Computed values

Sm-Au-Bi compound Sm3Au3Bi4 (I-43d, No. 220), V(Bi) defect
functional: r²SCAN+rVV10 with HSE06 band edges
zero-phonon line for hole capture in charge state 0: 0.49 eV
Franck–Condon relaxation energy on hole trapping by the 0 charge state: 0.04 eV
peak photon energy emitted if hole capture by the 0 charge state is radiative: 0.45 eV
luminescence band width at 300 K for capture of a hole by the defect with charge 0: 0.11 eV